Computed values

crystal, system, theory, remark, result
"layered hexagonal phase of AlN containing calcium at 16.7% and vanadium at 8.33% of the cation sites, constrained to stay flat", "cell and ions relaxed to zero stress, single Al36Ca8V4N48 SQS cell", r2SCAN+rVV10, -, volume per cation 21.55 Å³; c/a ratio 1.258
layered hexagonal polymorph of GaN (kept unbuckled) with beryllium on 12.5% of the metal sites and 4.17% of the nitrogen sites vacant for charge balance, "cell and ions relaxed to zero stress, single Ga42Be6N46 SQS cell", r2SCAN+rVV10, -, volume per cation 21.72 Å³; c/a ratio 1.427
"Pca2₁ Hf0.5Zr0.5O2 with 6.25% Sc on cation sites, compensated by vacancies on 1.56% of O sites", "ε_xx = ε_yy = +2% referred to the polar phase's (111) plane, this phase's own lowest-energy orientation, one SQS realization, Hf15Zr15Sc2O63", r2SCAN+rVV10, -, volume per cation 34.25 Å³; half the trace of the in-plane stress tensor (tensile positive) 6.3 GPa
polar Pca2₁ phase of ZrO2 with 6.25 cat.% Ge, "Zr30Ge2O64 SQS (one configuration), (111) film strained biaxially by +2%, collective polarization reversal with role reversal of polar and spacer layers", r2SCAN+rVV10, the polar phase is strongly distorted, volume per cation site (TS) 34.35 Å³; theoretical VBM–CBM gap (at the transition state) 4.5 eV
cubic (zinc blende) Al0.67Sc0.33N with 4.17% cation substitution by Ti and 4.17% anion substitution by C, "cell and ions relaxed to zero stress, single Al30Sc16Ti2C2N46 SQS cell", r2SCAN+rVV10, -, volume per cation 23.52 Å³
"Pca2₁ Hf0.5Zr0.5O2 with 3.12% Ba on cation sites, compensated by vacancies on 1.56% of O sites", "(111) growth plane, -1% biaxial strain, disorder represented by a single quasi-random Zr16Hf15BaO63 supercell", r2SCAN+rVV10, -, volume per cation 33.40 Å³; mean polar displacement of the anions from their fluorite sites 0.298 angstrom; half the trace of the in-plane stress tensor (tensile positive) -4.1 GPa
t-phase Hf0.5Zr0.5O2 (space group P42/nmc) with 6.25 cation% Si, "ε_xx = ε_yy = 0% referred to the polar phase's (111) plane, this phase's own lowest-energy orientation, one SQS realization, Hf15Zr15Si2O64", r2SCAN+rVV10, "the tetragonal cell is distorted, and is tetragonal only on average", volume per cation 33.50 Å³; half the trace of the in-plane stress tensor (tensile positive) 1.6 GPa
wurtzite AlN co-doped with Zn (16.7% of cation sites) and Ti (16.7% of cation sites), "(0001) growth plane, -3% biaxial strain, disorder represented by a single quasi-random Al32Zn8Ti8N48 supercell", r2SCAN+rVV10, -, "volume per cation 20.98 Å³; c/a ratio 1.676; mean dimensionless internal parameter, u 0.3729; half the trace of the in-plane stress tensor (tensile positive) -12.8 GPa"